formula & system & theory & remark & distance from the attacked Ta to the leaving O [Å] & distance from the attacked Ta to the molecule's O [Å] & distance from the molecule's O to the transferred H [Å] & distance from the leaving O to the transferred H [Å] \\
\hline
Ta$_{2}$O$_{5}$ (amorphous) & reaction Ta-O + H2O → Ta-OH + H-O of one molecule with one Ta-O bond, in the pre-reaction complex at one representative 2.05 Å Ta–O bond, attacked Ta coordinated by 6 O, leaving O by 3 Ta at 108° and 124° to that bond & r2SCAN+rVV10 & a learned potential made the glass; other bonds change too & 2.16 & 2.55 & 1.02 & 2.47 \\